Simulation summary

Calculations on the gas-phase reaction CF2Cl2 → CF2Cl + Cl with PBE0-D3(BJ) yield an interatomic distance from carbon to the chlorine atom of the leaving ligand in the reactant of 1.758 Å, a total Mayer-Wiberg bond order to the leaving ligand of 1.00, a relaxed force constant of the bond that breaks of 296 N/m, a Bader charge of the leaving ligand in the reactant of -0.14 e and a non-ZPE-corrected dissociation energy to fragments in their unrelaxed geometries of 348 kJ/mol.